Calculated properties

1. bare TiN(100), reaction GaMe3 → C3H8Ga* + H* (by C-H scission, on the surface's metal atoms; GaMe3 = trimethylgallium) at a full inhibitor layer of aniline (bound by aniline → C6H6N* + ½ H2; 4.5 per nm²), 1.78 nm² cell, gas at 10 Pa: transition-state theory on rev-vdW-DF2//r²SCAN+rVV10 (remark: not checked against measurements; assumes that the H is carried off; from a constrained structure, not a true saddle; other bonds change too; with estimated vibrations) log10 of the net turnover frequency in s⁻¹ at 150 °C, neglecting competing reactions -21.3, log10 of the net turnover frequency in s⁻¹ at 250 °C, neglecting competing reactions -17.6, log10 of the net turnover frequency in s⁻¹ at 350 °C, neglecting competing reactions -15.1
2. bare W(110), reaction SiH2(NEt2)2 → SiH(NEt2)2* + H* (SiH2(NEt2)2 = bis(diethylamino)silane) at a full inhibitor layer of butanethiol (bound by BuSH → C4H9S* + ½ H2; 6.1 per nm²), 1.48 nm² cell, gas at 10 Pa: transition-state theory on r²SCAN+rVV10 (remark: not checked against measurements; from a constrained structure, not a true saddle; the final products' energy is unknown; the inhibitors move aside, over an unknown barrier; with estimated vibrations) log10 of the net turnover frequency in s⁻¹ at 150 °C, neglecting competing reactions -99.4, log10 of the net turnover frequency in s⁻¹ at 250 °C, neglecting competing reactions -81.0, log10 of the net turnover frequency in s⁻¹ at 350 °C, neglecting competing reactions -68.6
3. a-SiO2 slab with 4.1 surface OH per nm², reaction O-H* + RuCpEt(CO)2 → O-RuEt(CO)2* + CpH (RuCpEt(CO)2 = dicarbonyl(cyclopentadienyl)(ethyl)ruthenium) at a full inhibitor layer of bis(dimethylamino)dimethylsilane (bound by SiMe2(NMe2)2 + H* → SiC4H12N* + C2H7N; 2.1 per nm²), A = 1.45 nm², P = 10 Pa: transition-state theory on r²SCAN+rVV10 (remark: not checked against measurements; an unconfirmed saddle; one patch of a glass that a learned potential made; the separated products may be too high; the slab has a lower form; with estimated vibrations) log10 of the net turnover frequency in s⁻¹ at 150 °C, neglecting competing reactions -20.3, log10 of the net turnover frequency in s⁻¹ at 250 °C, neglecting competing reactions -16.8, log10 of the net turnover frequency in s⁻¹ at 350 °C, neglecting competing reactions -14.4
4. clean Ru(0001) surface, reaction Si(OH)(OtBu)3 → C12H27O4Si* + H* (by O-H scission; Si(OH)(OtBu)3 = tris(tert-butoxy)(hydroxy)silane) at a full inhibitor layer of butanethiol (bound by BuSH → C4H9S* + ½ H2; 5.7 per nm²), less one molecule per cell,, A = 1.57 nm², P = 10 Pa: transition-state theory on optB88-vdW//r²SCAN+rVV10 (remark: not checked against measurements; a structure isn't fully relaxed; a surface atom is drawn up, over an unknown barrier; from a constrained structure, not a true saddle; the final products' energy is unknown; the inhibitors move aside, over an unknown barrier; with estimated vibrations) log10 of the net turnover frequency in s⁻¹ at 150 °C, neglecting competing reactions -60.5, log10 of the net turnover frequency in s⁻¹ at 250 °C, neglecting competing reactions -49.4, log10 of the net turnover frequency in s⁻¹ at 350 °C, neglecting competing reactions -41.8
5. amorphous HfO2 with 6.7 OH per nm², reaction O-H* + Hf(NEtMe)4 → O-Hf(NEtMe)3* + HNEtMe (Hf(NEtMe)4 = tetrakis(ethylmethylamido)hafnium) at a full inhibitor layer of ethanol (bound by EtOH + OH* → C2H5O* + H2O; 5.9 per nm²), 1.19 nm² cell, gas at 10 Pa: transition-state theory on HSE06-D3(BJ)//r²SCAN+rVV10 (remark: not checked against measurements; a lower path may exist; crowded by its periodic images; from a constrained structure, not a true saddle; one patch of a glass that a learned potential made; the final products' energy is unknown; with estimated vibrations) log10 of the net turnover frequency in s⁻¹ at 150 °C, neglecting competing reactions -61.6, log10 of the net turnover frequency in s⁻¹ at 250 °C, neglecting competing reactions -51.2, log10 of the net turnover frequency in s⁻¹ at 350 °C, neglecting competing reactions -44.1
6. clean C54-TiSi2(001) surface, reaction C4H12NSi* + H2O → C4H13NSi + OH* at a full inhibitor layer of bis(dimethylamino)dimethylsilane (bound by SiMe2(NMe2)2 → SiC4H12N* + C2H6N*; 1.3 per nm²), A = 1.57 nm², P = 10 Pa: transition-state theory on optB88-vdW//r²SCAN+rVV10 (remark: r2SCAN+rVV10 missed its lab check on layers' densities and losses; the slab has a lower form) log10 of the net turnover frequency in s⁻¹ at 150 °C, neglecting competing reactions 4.0, log10 of the net turnover frequency in s⁻¹ at 250 °C, neglecting competing reactions 3.6, log10 of the net turnover frequency in s⁻¹ at 350 °C, neglecting competing reactions 3.3, log10 of the net turnover frequency in s⁻¹ at 450 °C, neglecting competing reactions 3.0
7. native oxide of tungsten, modeled as amorphous WO3 with 4.1 OH per nm², reaction O-H* + HfCl4 → O-HfCl3* + HCl at a full inhibitor layer of trimethoxy(propyl)silane (bound by Si(nPr)(OMe)3 + H* → SiC5H13O2* + CH4O; 2.0 per nm²), less one molecule per cell,, A = 1.46 nm², P = 10 Pa: transition-state theory on rev-vdW-DF2//r²SCAN+rVV10 (remark: not checked against measurements; an unconfirmed saddle; one patch of a glass that a learned potential made; other bonds change too; with estimated vibrations) log10 of the net turnover frequency in s⁻¹ at 150 °C, neglecting competing reactions -2.2, log10 of the net turnover frequency in s⁻¹ at 250 °C, neglecting competing reactions -0.4, log10 of the net turnover frequency in s⁻¹ at 350 °C, neglecting competing reactions -0.4
8. clean Cu(111) surface, reaction Si(NCO)4 → Si(NCO)3* + NCO* at a full inhibitor layer of aniline (bound by aniline → C6H6N* + ½ H2; 5.4 per nm²), A = 1.48 nm², P = 10 Pa: transition-state theory on rev-vdW-DF2//r²SCAN+rVV10 (remark: not checked against measurements; a surface atom is drawn up, over an unknown barrier; from a constrained structure, not a true saddle; its electronic state is in doubt; the final products' energy is unknown; with estimated vibrations) log10 of the net turnover frequency in s⁻¹ at 150 °C, neglecting competing reactions -36.7, log10 of the net turnover frequency in s⁻¹ at 250 °C, neglecting competing reactions -30.1, log10 of the net turnover frequency in s⁻¹ at 350 °C, neglecting competing reactions -25.5